The (001) surface of Y2Au (Pnma) (13.3 Å film) was studied in HISS (remark: doubtful: it includes the strain energy of another functional's geometry), where its surface energy equals 1.21 J/m2.
A neutral Fe monovacancy in FeRu2HfC (P4/mmm, tetragonal) (30-atom cell, chemical potentials of the pure elements) was studied in r2SCAN (remark: doubtful: the cells may be in different spin or electronic states, so their differences needn't come from the stated change), where its formation energy equals 0.13 eV.
A neutral Se self-interstitial in ordered ScTe0.5Se0.5 (R-3m, rhombohedral) (periodic cell with 28 atoms) was studied in r2SCAN, where its largest shift of a host atom equals 1.098 Å.
Within HSE06, WUB4 (Cmmm, orthorhombic) is found to have a theoretical band gap of 0.00 eV.